Calculated properties

O(2×2)/Ru(0001) surface with hcp-site O at 1/4 ML coverage, F atom (in F3S; bonded to S; one of 3 alike) of reacted SF4 (split into F3S (on Ru) and F (on Ru)), adsorbed at a surface density of 0.99 × 10¹⁴ per cm²; PBEsol ΔSCF on r²SCAN+rVV10 geometries (remark: not checked against measurements; other products may be lower); F 1s binding energy shift relative to the average over inequivalent F atoms bonded to S in gas-phase SF4, with the adsorbate-free surface's work function added -2.55 eV
hydroxylated monoclinic HfO2(-111), with 2.3 terminal OH and 2.3 bridging OH per nm², F atom (bonded to 3 Hf of the surface) of reacted NF3 (split into FN (on O) and 2 × F (on Hf)), coverage 0.76 per nm²; r²SCAN ΔSCF on r²SCAN+rVV10 geometries (remark: not checked against measurements; other products may be lower); F 1s binding energy shift relative to F bonded to N in gas-phase NF3 -4.13 eV; F 1s initial-state shift vs. N-bound F in NF3(g) -2.16 eV; final-state contribution to the F 1s core-level shift relative to F bonded to N in gas-phase NF3 -1.97 eV
cubic In2O3, F_i–Ga_In pair, charge -1, on the In site with 6 O at 2.18 Å, atom: F with 4 In at 2.19 to 2.56 Å and 6 O at 2.44 to 2.62 Å, part of the defect; PBEsol ΔSCF on r²SCAN geometries (remark: such values missed their lab check, which had only other elements); F 1s binding energy minus that of fluorine substituting for oxygen in charge state +1 -1.88 eV
4H-SiC, v_C–F_C pair, 4H polytype, charge +3, on the C site with 4 Si at 1.89 Å and the C site with 4 Si at 1.88 to 1.90 Å, atom: F with 3 Si at 1.83 to 2.28 Å, part of the defect; PBEsol ΔSCF on r²SCAN geometries (remark: such values missed their lab check, which had only other elements); F 1s binding energy minus that of fluorine substituting for carbon in charge state +1 0.72 eV
bare α-Al2O3 (0001) substrate, F atom (bonded to C, and to Al of the surface) of intact adsorbed CHF3, adsorbed at a surface density of 0.73 × 10¹⁴ per cm²; r²SCAN ΔSCF on r²SCAN+rVV10 geometries (remark: not checked against measurements); F 1s binding energy shift relative to F bonded to C in gas-phase CHF3 -0.42 eV; F 1s initial-state shift vs. C-bound F in CHF3(g) 1.30 eV; final-state contribution to the F 1s core-level shift relative to F bonded to C in gas-phase CHF3 -1.72 eV
InGaZnO4 [P2/m], interstitial F next to interstitial F, Ga and Zn ordered in rows, charge 0, on the O site with 2 Ga at 1.89 to 1.90 Å and 2 Zn at 1.99 to 2.34 Å, atom: F with 2 Ga at 1.92 to 1.94 Å, 1 Zn at 2.30 Å, 1 F at 2.42 Å and 4 O at 2.43 to 2.47 Å, part of the defect; HSE06 ΔSCF on r²SCAN geometries (remark: such values missed their lab check, which had only other elements); F 1s binding energy minus that of fluorine substituting for oxygen in charge state +1 -1.26 eV
clean (110) surface of NiAl, F atom (bonded to C; one of 2 alike) of intact adsorbed CF2, adsorbed at a surface density of 1.08 × 10¹⁴ per cm²; r²SCAN ΔSCF on r²SCAN+rVV10 geometries (remark: not checked against measurements; at best metastable, as a reacted form is lower); chemical shift of the fluorine 1s binding energy relative to fluorine bonded to carbon in CF2 vapour, corrected by adding the work function of the adsorbate-free surface -3.86 eV; F 1s BE shift, initial-state part (adsorbate-free surface WF added, reference: F bonded to C in gas-phase CF2) -0.15 eV; F 1s core-level shift minus its initial-state part, both relative to F bonded to C in gas-phase CF2 and with the adsorbate-free surface work function added -3.71 eV
clean (110) surface of RuAl, F atom (bonded to Ti, and to Ru of the surface) of intact adsorbed TiF4, adsorbed at a surface density of 1.00 × 10¹⁴ per cm²; r²SCAN ΔSCF on r²SCAN+rVV10 geometries (remark: not checked against measurements); chemical shift of the fluorine 1s binding energy relative to fluorine bonded to titanium in TiF4 vapour, corrected by adding the work function of the adsorbate-free surface -4.12 eV; F 1s BE shift, initial-state part (adsorbate-free surface WF added, reference: F bonded to Ti in gas-phase TiF4) -1.12 eV; F 1s core-level shift minus its initial-state part, both relative to F bonded to Ti in gas-phase TiF4 and with the adsorbate-free surface work function added -3.00 eV
Ir(111), with a quarter layer of O in fcc hollows (2×2), F atom (bonded to B, and to Ir of the surface) of intact adsorbed BF3, coverage 0.98 per nm²; r²SCAN ΔSCF on r²SCAN+rVV10 geometries (remark: not checked against measurements; a bond of the surface opens); chemical shift of the fluorine 1s binding energy relative to fluorine bonded to boron in BF3 vapour, corrected by adding the work function of the adsorbate-free surface -4.76 eV; F 1s BE shift, initial-state part (adsorbate-free surface WF added, reference: F bonded to B in gas-phase BF3) -0.71 eV; F 1s core-level shift minus its initial-state part, both relative to F bonded to B in gas-phase BF3 and with the adsorbate-free surface work function added -4.05 eV
NH2/NH3-terminated AlN(0001) (3:1, one adsorbate on each top Al atom), F atom (bonded to B; accepting 2 H bonds from N; one of 3 alike) of intact adsorbed BF3, adsorbed at a surface density of 1.00 × 10¹⁴ per cm²; PBEsol ΔSCF on r²SCAN+rVV10 geometries (remark: not checked against measurements; the slab has an unscreened polarization field); F 1s binding energy shift relative to F bonded to B in gas-phase BF3 -4.92 eV
bare Cu(111), F atom (bonded to C; one of 3 alike) of intact adsorbed CF3, coverage 1.14 per nm²; r²SCAN ΔSCF on r²SCAN+rVV10 geometries (remark: not checked against measurements); chemical shift of the fluorine 1s binding energy relative to fluorine bonded to hydrogen in HF vapour, corrected by adding the work function of the adsorbate-free surface -3.60 eV; F 1s BE shift, initial-state part (adsorbate-free surface WF added, reference: F bonded to H in gas-phase HF) 0.55 eV; F 1s core-level shift minus its initial-state part, both relative to F bonded to H in gas-phase HF and with the adsorbate-free surface work function added -4.15 eV
ordered Hf0.5Zr0.5O2 [Pc, No. 7], F_O–F_O pair, polar orthorhombic phase, Hf and Zr in alternate (001) planes, charge -2, on the O site with 2 Zr at 2.04 to 2.16 Å and 1 Hf at 2.13 Å and the O site with 2 Zr at 2.03 to 2.16 Å and 1 Hf at 2.13 Å, atom: F with 1 Hf at 2.16 Å, 2 Zr at 2.20 to 2.37 Å, 4 O at 2.52 to 2.75 Å and 1 F at 2.53 Å, part of the defect; r²SCAN ΔSCF (remark: such values missed their lab check, which had only other elements); F 1s binding energy minus that of fluorine substituting for oxygen in charge state +1 -0.80 eV; initial-state term of ΔEB(F 1s) (reference: F on the O site, defect charge +1) -0.68 eV; core-hole screening contribution to the F 1s binding-energy shift with respect to substitutional F_O with charge +1 -0.12 eV
pristine Co(0001), F atom (in F4S; bonded to S; F-S 1.62 Å) of reacted SF6 (split into F4S (on Co) and 2 × F (on Co)), adsorbed at a surface density of 1.19 × 10¹⁴ per cm²; PBEsol ΔSCF on r²SCAN+rVV10 geometries (remark: not checked against measurements; other products may be lower); chemical shift of the fluorine 1s binding energy relative to fluorine bonded to sulfur in SF6 vapour, corrected by adding the work function of the adsorbate-free surface -3.23 eV
Si, F_i–Al_Si pair, charge 0, atom: F with 1 Si at 1.69 Å and 1 Al at 1.79 Å, part of the defect; PBEsol ΔSCF on r²SCAN geometries (remark: such values missed their lab check, which had only other elements; one k-point can split like atoms by about 0.3 eV); F 1s core-level binding energy shift relative to interstitial F in charge state +1 -0.59 eV
α-cristobalite SiO2 (101) with silanol number αOH = 4.9 nm⁻² (single silanols), F atom (bonded to Si of the surface) of reacted XeF2 (split into FHOXe (with OH from the slab, with no bond to the surface) and F (on Si)), adsorbed at a surface density of 0.61 × 10¹⁴ per cm²; PBEsol ΔSCF on r²SCAN+rVV10 geometries (remark: not checked against measurements; other products may be lower); F 1s binding energy shift relative to F bonded to Xe in gas-phase XeF2 0.93 eV
β-Si3N4(0001) with 6.0 NH2 and 6.0 NH per nm², F atom (in F5Mo; bonded to Mo; F-Mo 1.91 Å) of the adsorbed product of the step N-H* + MoF6 → N-MoF5* + HF, coverage 0.67 per nm²; PBEsol ΔSCF on r²SCAN+rVV10 geometries (remark: not checked against measurements; the product may have lower forms; less sure, as electrons probably drifted into a level that the hole pulls down); F 1s binding energy shift relative to F bonded to Mo in gas-phase MoF6 -6.27 eV